{"compound": "AlMn₅", "space_group": "Cmmm, #65", "method": "r²SCAN", "magnetic moment per atom [μB/atom]": 0.00}
{"compound": "Cl₆GaInTl₂", "space_group": "R3̄, #148", "method": "r2SCAN+rVV10", "electron density-of-states effective mass [m0]": 1.2, "effective density of states in the conduction band at 300 K [cm^-3]": 3.1e+19, "energy separation to the next conduction band [eV]": 1.37, "mh* [m0]": 1.3, "mdh* [m0]": 4.2, "effective density of states at the valence band edge at 300 K [cm^-3]": 2.1e+20}